DFT results

r2SCAN run on rhombohedral Ge3Ni2S3 (R-3) finished: nearest neighbours (Ni–S) = 2.31 Å, nearest neighbours (Ni–Ge) = 2.37 Å
r2SCAN run on LaYAl2 (Imm2) finished: interband ε2 (3 eV) = 13, interband ε2 (5 eV) = 7.6
r2SCAN run on monoclinic Bi4Pt3Rh (P2/m) finished: electrons per atom (filled shells, Bi 6p) = 3.0, band centre from the Fermi level (filled shells, Bi 6p) = -3.76 eV
r2SCAN run on triclinic Ni2RuSe4 (P-1) finished: net magnetic moment = 0.00 μB/atom
r2SCAN run on orthorhombic GaNb (Cmcm) finished: elastic constant (C11) = 220 GPa, elastic constant (C12) = 118 GPa, elastic constant (C13) = 145 GPa, elastic constant (C22) = 309 GPa, elastic constant (C23) = 84.4 GPa, elastic constant (C33) = 291 GPa
r2SCAN run on SmCoSi (P4/nmm) finished: shear modulus = 48.0 GPa, Young's modulus = 120 GPa, Poisson ratio = 0.25, density = 7.15 g/cm³, hydrostatic bulk modulus = 78.2 GPa, universal anisotropy index = 1.6
r2SCAN run on Sr9Cu2Zn4O14 (C2/m) finished: elastic constant (C11) = 174 GPa, elastic constant (C12) = 67.5 GPa, elastic constant (C13) = 57.4 GPa, elastic constant (C22) = 156 GPa, elastic constant (C23) = 65.6 GPa, elastic constant (C33) = 132 GPa
r2SCAN run on Sr2BeSi2O7 (P-421m) finished: mean electron effective mass = 0.47 m_e
r2SCAN run on tetragonal GeIr4La2Sb3 (P-4m2) finished: resistivity times mean free path along worst axis = 39.8 ×10⁻¹⁶ Ω m²
r²SCAN+U+rVV10 shifted to the HSE06 gap run on triclinic F19O5V6 (P1) finished: onset of direct absorption at 1 per μm = 3.60 eV, calculated onset above band gap = 0.06 eV, onset of direct absorption at 10 per μm = 5.43 eV, direct absorption at 589 nm = 0.00 per μm, efficiency of an ideal solar cell 0.5 μm thick by direct absorption = 0.7 %
r2SCAN run on cubic AgInLa2 (Fm-3m) finished: interband ε2 (0.5 eV) = 32, interband ε2 (0.75 eV) = 61, interband ε2 (1 eV) = 37, interband ε2 (1.25 eV) = 27, interband ε2 (1.5 eV) = 23, interband ε2 (2 eV) = 18
r2SCAN run on orthorhombic InNpO8Pb2 (Cmmm) finished: net magnetic moment = 0.00 μB/atom
r2SCAN run on monoclinic As3Ba5O12S (P21/m) finished: elastic constant (C11) = 90.1 GPa, elastic constant (C12) = 44.8 GPa, elastic constant (C13) = 34.6 GPa, elastic constant (C22) = 119 GPa, elastic constant (C23) = 46.6 GPa, elastic constant (C33) = 84.9 GPa
r2SCAN run on orthorhombic Au3SnSr2 (Pmm2) finished: nearest neighbours (Au–Sn) = 2.71 Å, nearest neighbours (Au–Au) = 2.81 Å, nearest neighbours (Sr–Au) = 3.28 Å
r2SCAN run on trigonal Au2Ga2LaSc (P-3m1) finished: field gradient Vzz (La) = -4.87 ×10²¹ V/m², field gradient's asymmetry (La) = 0.00, quadrupole coupling size (La) = 24.3 MHz, highest NQR line (La) = 5.20 MHz, field gradient Vzz (Sc) = 1.57 ×10²¹ V/m², field gradient's asymmetry (Sc) = 0.00
r2SCAN run on rhombohedral Cr3Cu2GeS8 (R-3m) finished: shear modulus = 42.5 GPa, Young's modulus = 111 GPa, Poisson ratio = 0.31, density = 4.21 g/cm³, hydrostatic bulk modulus = 95.9 GPa, universal anisotropy index = 0.06